CdCr₂Se₄ spinel | vdW-DF3-opt2 | calculated band gap 0.25 eV [experiment: optical gap 1.35 eV (spinel, 190 K, optical absorption edge)]
RbSb [P2₁2₁2₁, no. 19], geometry from r2SCAN plus rVV10 nonlocal correlation | HSE06 with spin-orbit coupling | calculated band gap 1.08 eV [experiment: band gap 0.88 eV]